First-principles data

According to B3LYP-D4/C-PCM, the first intermediate in the aqueous cleavage of the Si-O bond of Si(OH)2-O in the ring Si(OH)2O(Si(OH)2O)2 (a cluster model of strained SiO2) by acid hydrolysis with H3O⁺ (3 further explicit waters, etchant at 1 mol/L, associative path; at this point: adduct) has a r(Si–O_leaving) of 1.660 Å. At the PBEsol ΔSCF on r2SCAN+rVV10 geometries level, a surface O atom (bonded to H and Ga, and to In of the adsorbate; donating an H bond to O; 1.7 Å below the adsorbate-free surface's top heavy atom) beside the adsorbed product of the step O-In(NMe2)2* + H2O → O-In(NMe2)(OH)* + HNMe2 (earlier: In(NMe2)3 monomer binds at O-H and loses NMe2 as HNMe2) on am-InGaZnO₄ with a surface OH concentration of 6.9 per nm² (adsorbed at an areal density of 0.86/nm²) (remark: its lab check passed, but had no case like this; one small patch, and a learned potential made the glass; the surface is metastable, as it has a lower form; the product may have lower forms) shows an E_B(O 1s) (adsorbate-free surface E_vac = 0, calibrated to one experimental line) of 535.75 eV and a binding energy offset of the oxygen 1s photoemission peak from the substrate's own peak of 1.11 eV. At the DFT (r2SCAN) level, substitutional B on the Si site at the Si-terminated CoSi₂(111)/Ru(0001) coincidence interface (substituted for Si at a distance of 0.5 Å from the interface, solute areal density 1/(0.86 nm²), lattice-matched with 7:13 surface cells at a relative rotation of 5.2°, Ru lattice strained 2% and 2%) (remark: not checked against measurements; an idealized interface, with no sites tried inside the Ru) shows a segregation energy E_seg (zero: solute substituting in bulk CoSi₂, negative: bound) of -0.91 eV. According to r2SCAN+rVV10, rocksalt Al₀.₈₃Sc₀.₁₇N with O on 6.25% of the anion sites and compensating vacancies on 2.08% of the cation sites (stress-free, Al₃₉Sc₈N₄₅O₃ SQS supercell, one configuration) has an effective number of nearest neighbors of Al of 5.9, a mean bond length of aluminum atoms of 2.036 Å, an effective number of nearest neighbors of Sc of 5.9, a mean bond length of scandium atoms of 2.137 Å, an effective number of nearest neighbors of N of 5.8 and a mean bond length of nitrogen atoms of 2.050 Å. According to RPBE//rev-vdW-DF2, decomposition of adsorbed SiCl₂CH₃ to adsorbed CH₃ and adsorbed SiCl₂ on the Mo(110) surface (remark: the barrier may be far too high, as the path may not begin at the reactant's lowest pose; further bonds break past the saddle) has an E_TS − E_IS, with the adsorbed reactant as initial state of 2.75 eV. At the r2SCAN+rVV10 level, a freestanding Hf₀.₅Zr₀.₅O₂ membrane with (112) faces and 8 cation layers, derived from the tetragonal P42/nmc polymorph (indexing basis (a, b, c) = (3.6, 3.6, 5.2) Å, interleaved Hf and Zr planes, 2×1 surface mesh, both faces bare) (remark: not checked against measurements; it may have no barrier to the lower form; only metastable) shows a distance between cation planes 1 and 2, counting inward from the surface (average of top and bottom faces) of 1.527 Å, a distance between cation planes 2 and 3, counting inward from the surface (average of top and bottom faces) of 1.962 Å, a distance between cation planes 3 and 4, counting inward from the surface (average of top and bottom faces) of 1.786 Å and a distance between cation planes 4 and 5, counting inward from the surface (average of top and bottom faces) of 1.807 Å. At the HSE06 ΔSCF level, a Si atom (bonded to 3 Si at 2.37 to 2.42 Å; 0.0 Å from the defect's centre; 0.3 Å into the Si from the Si/SiO2 interface at the channel's lower face) at a Si dangling bond (backed by three Si) (charge -1; 0.3 Å into the Si from the Si/SiO2 interface at the channel's lower face) in a stack of HfO2/SiO2 on Si(001) (model 2) (remark: atoms' shifts narrowly missed their lab check; one small model of the interface; the frozen core made Si's shifts 12% too large in test molecules) shows a ΔBE(Si 2p) vs. the interior mean of defect-free Si of -1.47 eV. According to HSE06 on r2SCAN geometries, an In atom (bonded to 5 O; 3.43 Å from the defect) at an O vacancy holding one H (charge -1; as H on metal; the missing O was bonded to 2 In and 1 Zn; nearest metals In at 1.7 Å, In at 2.1 Å, Zn at 2.1 Å, In at 3.4 Å and In at 3.5 Å) in amorphous oxide with a metal composition of In:Ga:Zn = 4:2:3 (remark: such values missed their lab check, which had only other elements; a learned potential made the glass; metals trap two of the electrons, and in HSE06 such forms are almost never as stable as charge +1) has a ¹¹⁵In nuclear quadrupole coupling constant (C_Q) of 190 MHz. According to RPBE on rescaled PBEsol geometries, the [010] step on the (100) surface of cubic Ir (space group Fm3̄m, No. 225) (non-reconstructed (301) vicinal slab, 1 ML step height, 5.8 Å terrace width) (remark: the same calculation in r2SCAN+rVV10 missed its lab check) has a step formation energy E_step per unit cell along the step of 426 meV and a step line energy of 109.6 meV/Å. According to r2SCAN-D4/SMD//B3LYP-D4 with no outer waters, the aqueous conversion of [VF5(H2O)]²⁻ (octahedral, triplet) to [VF5]²⁻ (trigonal bipyramidal, triplet) (H₂O(l) used to balance the equation) (remark: not checked against measurements) has a ΔG°(25 °C) of 13.3 kJ mol⁻¹. According to DFT (r2SCAN), an In atom (bonded to 5 O; to 6 O without the defect; 2.37 Å from the defect) at an O vacancy (charge 0; the missing O was bonded to 3 In and 1 Zn; nearest metals Zn at 1.5 Å, In at 2.0 Å, In at 2.4 Å, In at 2.7 Å and In at 3.4 Å) in amorphous In-Ga-Zn oxide (In:Ga:Zn = 3:1:2) (remark: not checked against measurements; a learned potential made the glass; includes a lasting rearrangement of the glass; with the core hole its sign may differ) has an In 1s BE shift (initial state only) vs. mean In BE of the defect-free film of 0.30 eV and a change in the atom's initial-state In 1s binding energy on introducing the defect of 0.56 eV. At the scalar-relativistic LDA level, a two-atom system of uncharged Co and Mo in free space (collision treated classically, repulsive wall only, lowest state found, as a function of relative translational energy) (remark: not checked against measurements) shows a transport cross section at 100 eV of 3.54 Å², a transport cross section at 300 eV of 2.33 Å², a transport cross section at 1000 eV of 1.35 Å² and a transport cross section at 3000 eV of 0.724 Å². According to PBE0-D3(BJ)/SMD//B3LYP-D4, the aqueous cleavage of the Ge-Ge bond of GeH(GeH3)(OH)-GeH3 (a cluster model of germanium) by HF (3 further explicit waters, etchant at 1 mol/L, direct path with no adduct) (remark: this method missed its lab check; the change with temperature is unreliable; ωB97M-V's barriers for Ge and SiGe are far above those from measured etch rates) has a log10 of the pseudo-first-order Eyring rate constant per bond in s⁻¹ at 80 °C and 1 mol/L etchant of -8.6. According to DD-PBE0 on HSE06 geometries, N on O's site next to interstitial H in bixbyite In2O3 (space group Ia-3) (charge +1, spin 1/2, about C1 symmetry) (remark: this charge is never the stable one) has a net spin magnetization summed over all H sites of 0.00 electrons, a net spin magnetization summed over all In sites of -0.01 electrons, a net spin magnetization summed over all N sites of 0.84 electrons and a net spin magnetization summed over all O sites of 0.16 electrons. At the DFT (r2SCAN) level, a free-standing 0.43 nm diameter [2-1-10] nanowire of TaN (space group P-6m2) (4 atoms per repeat, as Ta2N2) (remark: not checked against measurements; magnetic here, unlike the bulk, perhaps spuriously) shows a formation energy per atom relative to the parent bulk crystal at 0 K of 2.104 eV atom⁻¹ and a surface excess energy based on nominal area at 0 K of 3.38 J m-2. According to hybrid DFT (HSE06), a nitrogen–nitrogen defect pair (N_O–N_O) in beta-Ga₂O₃ (+1 charge state, total spin 1/2, 3-fold coordinated O site (mean O–Ga distance 1.87 Å) and 3-fold coordinated O site (mean O–Ga distance 1.87 Å), approximate point group C_2h) (remark: this charge is never the stable one) has a net spin magnetization summed over all Ga sites of 0.09 electrons, a net spin magnetization summed over all N sites of 0.77 electrons and a net spin magnetization summed over all O sites of 0.14 electrons.